Simulation summary

LaYAl$_{2}$O$_{6}$ in R32, No. 155, +1.2% uniaxial strain along [11-20] by DFT-PBEsol (remark: doubtful: the cells may differ in a second way, such as a distortion that only some of them made, so their differences needn't come from the stated change) => hole mass (harmonic mean over directions) 1.024 m_e, energy relative to the unstrained cell 0.414 meV/atom
Li$_{2}$AgCl$_{3}$ in Immm, No. 71, +0.8% biaxial strain in the (100) plane by DFT-HSE06 => calculated smallest direct gap 5.239 eV
Ag$_{3}$Sn in P-6m2, No. 187, at 7.5 GPa by DFT (LDA) => lattice constant a 2.939 Å, lattice constant c 9.086 Å, density 10.80 g/cm³, mean distance to the nearest neighbour 2.798 Å, shortest distance from Sn to its first shell of neighbours 2.911 Å, longest distance from Sn to its first shell of neighbours 2.939 Å [experiment: Ag3Sn (Cu3Ti type (oP8), Pmmn) at ambient pressure: density 9.93 g/cm³]
Y$_{2}$Ni$_{2}$BiSb in R3m, No. 160 by LAK => hole mass (harmonic mean over directions) 0.223 m_e
PtNi$_{2}$Cu$_{4}$ in R3m, No. 160 by EAM (force field) => volume 12 Å³ per atom
SnGe in C2/m, No. 12, +0.75% biaxial strain in the (001) plane by PET-OMAD-S (machine-learned potential) => energy relative to the unstrained cell 0.799 meV/atom, mean in-plane stress, positive in tension 0.750 GPa
HfZrGe$_{2}$O$_{8}$ in Pm, No. 6 by MACE-MPA-0 (machine-learned potential) => energy of formation -2.6 eV per atom
RuPdPtNi in Pmmm by DFT-PBE => volume 14 Å³ per atom
fcc Nb by DFT-r2SCAN (remark: doubtful: it includes the strain energy of another functional's geometry) => energy relative to the bcc structure 326.2 meV/atom
Cd$_{4}$SnSiO$_{8}$ in F-43m, No. 216 by DFT-r2SCAN => mean electron mass 0.23 electron masses
Al$_{2}$Ge$_{4}$O$_{11}$ in P-1, No. 2, -1% uniaxial strain along [010] by r2SCAN+D3(BJ) => calculated band gap 2.9 eV
CdBr$_{2}$, sheet by DFT-PBE (remark: doubtful) => hole mass (harmonic mean over directions) 1.004 m_e